First-principles data

The (001) facet of AuNi₂Sn [Cmcm, #63] (film thickness 6.4 Å) was studied in vdW-DF-cx, where its electronic density of states near the Fermi level (within about 0.2 eV) equals 0.655 states/eV per atom. Within DFT (PBEsol), the (112̄0) facet of lutecium [P6₃/mmc, #194] (film thickness 6.9 Å) is found to have an electronic density of states near the Fermi level (within about 0.2 eV) of 1.663 states/eV per atom.